DFT results

(110)-oriented monoclinic Cs₂Ga₂As₂O surface (C2/m, No. 12), slab thickness = 11.4 Å
functional: HSE06
computed smallest direct gap: 1.980 eV

(010)-oriented orthorhombic Ta-W-Mo compound Ta₆W₅Mo surface (Immm, No. 71), slab thickness = 6.8 Å
functional: EAM (force field)
surface energy γ: 2.25 J/m2

hexagonal Ca-Pb compound Ca₅Pb₃ (P6₃/mcm, No. 193), In at the Pb position (In_Pb), 1-in-12 replacement
functional: optB88-vdW
density of states within about 0.4 eV of the Fermi energy: 0.668 states/eV per atom

Ru6CuIr2Co6 (Cm)
functional: PBEsol+DMFT
remark: not the ground state
long-time d-shell moment in the paramagnet (maximum over sites): 0.532 μ_B
maximum instantaneous local moment of a d shell: 1.580 μ_B
mass enhancement factor: 1.571

trigonal Zr-Ti-Pt compound ZrTi₂Pt₉ (P3̄m1, No. 164)
functional: MACE-MPA-0 (machine-learned potential)
Voigt–Reuss–Hill shear modulus: 103.8 GPa
E_VRH: 272.9 GPa
ω_max(Γ) of the simulation cell: 221.2 cm⁻¹
ΔH_mix relative to TiPt₃ (Pm3̄m) and ZrPt₃ (Pm3̄m): 11.77 meV/atom
VRH Poisson's ratio: 0.314
vL (polycrystal): 4.739 km s⁻¹

rhombohedral manganese nickel fluoride MnNiF₆ (R3̄, No. 148)
functional: MACE-MPA-0 (machine-learned potential)
frequency of the lowest Γ-point optical mode (negative values denote imaginary frequencies): 117.2 cm⁻¹

rhombohedral niobium rhenium nitride Nb₈ReN₉ (R3m, No. 160), distant dopant pair
functional: HSE06
remark: doubtful: it includes the strain energy of another functional's geometry
pair interaction energy E_int (negative values indicate attraction): 1.027 eV

(110)-oriented cubic Mg-Fe-Rh-Pt compound MgFeRhPt surface (F4̄3m, No. 216), slab thickness = 4.3 Å
functional: HSE06
work function Φ: 4.25 eV

(100)-oriented orthorhombic Ru-Cu-Al compound Ru₂CuAl₃ surface (Pmma, No. 51), slab thickness = 10.4 Å
functional: HSE12s
work function Φ: 4.76 eV

monoclinic calcium niobium oxide CaNb₃O₈ (Cm, No. 8)
functional: PBEsol
enthalpy of formation: -2.80 eV/atom

chalcopyrite silver selenogallate, Al at the Ga position (Al_Ga), 1-in-10 replacement
functional: PBEsol
ΔE_sub: -0.64 eV

tetragonal yttrium scandium indium nitride YScInN₃ (P4/nmm, No. 129), neutral missing N atom (v_N) (next to 1 In and 5 Y), 48 atoms per supercell
functional: HSE06
remark: doubtful
computed largest gap near EF: 0.954 eV
total spin magnetic moment of the cell: 0.000 μ_B
highest spin moment of any atom: 0.000 μ_B